DFT results

When MgAl2(AsO4)2(OH)2·8H2O [P-1] is calculated with HSE06, the calculated band gap is 6.30 eV.

We ran r2SCAN+rVV10 on monoclinic PmPrRb₂Se₄ [P2/m, no. 10] and found that its minimum Pm–Se interatomic distance is 2.96 angstrom, its minimum Pr–Se interatomic distance is 2.99 angstrom and its minimum Rb–Se interatomic distance is 3.42 angstrom.

When tetragonal Ga₃AgLa [I4mm, no. 107] is calculated with r2SCAN, the maximum ρλ over the transport axes is 28.4 ×10⁻¹⁶ Ω m².

When rhombohedral Al₂Zn₇Mg₃ [R-3m, no. 166] is calculated with r2SCAN, the colour parameter L* is 90, the a* value is 1, the b* value is -1 and the chroma (C*ab) is 1.

We ran r2SCAN on tetragonal FeCr₄Ta₅ [P4/mmm, no. 123] and found that its total DOS at the Fermi energy calculated with SOC is 0.65 per eV per atom and its atomization energy per atom with SOC is 5.58 eV atom⁻¹.

We ran r2SCAN+rVV10 on triclinic C₁₆H₁₀N₄ [P-1, no. 2] and found that its elastic stiffness C45 is 9.4 GPa, its elastic stiffness C46 is -2.9 GPa and its elastic stiffness C56 is -1.5 GPa.

We ran r2SCAN+rVV10 on monoclinic C₁₆H₁₈ [P2₁/c, no. 14] and found that its formation enthalpy is -0.06 eV atom⁻¹.

When C10H6N2O4S2 [P21/c] is calculated with r2SCAN + SOC, the spin splitting ΔEVB is 0.00 meV, the spin-splitting coefficient αVB is 0.00 eV Å, the spin-splitting energy ΔE (CB) is 0.00 meV and the conduction-band spin-splitting coefficient α is 0.00 eV Å.

We ran r2SCAN+rVV10 on orthorhombic GeH₂SI₂ [Cmc2₁, no. 36] and found that its electron effective mass along the b axis is 0.11 m_e and its electron effective mass along the c axis is 1.8 m_e.

We ran HSE06 on tetragonal Ti₂Ba₂O₅ [P4/mmm, no. 123] and found that its calculated band gap is 0.00 eV.

When monoclinic Nb₂SrCs₂O₇ [C2/m, no. 12] is calculated with r2SCAN shifted to the HSE06 gap, the refractive index at 589 nm nearly normal to the bc plane is 2.07, the index of refraction for b-polarized light (589 nm) is 2.09 and the n(589 nm) at 3° from c is 2.14.

We ran r2SCAN on Hf6CrGa2 [P-62m] and found that its volume is 19.7 A^3/atom.

When cubic Cr₄MgS₈ [F-43m, no. 216] is calculated with r2SCAN, the reflectance at 450 nm is 32 %, the reflectance at 550 nm is 28 %, the reflectance at 633 nm is 24 % and the reflectance at 650 nm is 24 %.

We ran r2SCAN on Y3Mg3PdCuZn [P-6] and found that its formation enthalpy is -0.41 eV atom⁻¹.

We ran r2SCAN on orthorhombic Sc₃CP [Cmcm, no. 63] and found that its K0 is 114 GPa.

We ran r2SCAN + SOC on rhombohedral SnPbLi₂Br₆ [R3, no. 146] and found that its spin splitting ΔEVB is 64 meV and its spin-splitting energy ΔE (CB) is 230 meV.

We ran r2SCAN on Sc2CoCuC [P4/mmm] and found that its Co NQCC (absolute value) is 86.9 MHz, its Co NQR frequency ν_NQR (highest line) is 18.6 MHz, its EFG tensor eigenvalue Vzz for Cu is -0.22 ×10²¹ V/m², its EFG asymmetry parameter η at the Cu site is 0.00, its Cu NQCC (absolute value) is 1.15 MHz and its Cu NQR frequency ν_NQR (highest line) is 0.575 MHz.

When monoclinic Pd₃BaSb₂ [C2/m, no. 12] is calculated with r2SCAN, the real part of the dielectric function at 633 nm is -1.6 and the imaginary relative permittivity (2nk) at 633 nm is 9.0.

We ran r2SCAN+rVV10 on triclinic C₂₈H₂₄CoN₁₈ [P-1, no. 2] and found that its occupation n_1s per H atom is 0.7 and its band center ε_1s − E_VBM of occupied H states is -6.95 eV.

When Fe5Nb(PO4)6 [P1] is calculated with r2SCAN+U, the CBM effective mass is 21.00 m_e.

We ran r2SCAN on rhombohedral CuNiSrSi [R3m, no. 160] and found that its formation enthalpy is -0.41 eV atom⁻¹.

When tetragonal CuTiHf [P4/mmm, no. 123] is calculated with r2SCAN, the EFG tensor eigenvalue Vzz for Hf is -3.09 ×10²¹ V/m², the EFG asymmetry parameter η at the Hf site is 0.00, the Hf NQCC (absolute value) is 252 MHz, the Hf NQR frequency ν_NQR (highest line) is 53.9 MHz, the EFG tensor eigenvalue Vzz for Ti is 0.12 ×10²¹ V/m² and the EFG asymmetry parameter η at the Ti site is 0.00.

When Pd6Sb2Se [P-62m] is calculated with r2SCAN, the formation enthalpy is -0.32 eV atom⁻¹.

When rhombohedral PaMn₄HgS₈ [R3m, no. 160] is calculated with r2SCAN, the mean Bader basin volume V_Bader of Hg is 24.2 Å³, the mean Bader basin volume V_Bader of Mn is 11.9 Å³, the mean Bader basin volume V_Bader of Pa is 18.6 Å³ and the mean Bader basin volume V_Bader of S is 26.2 Å³.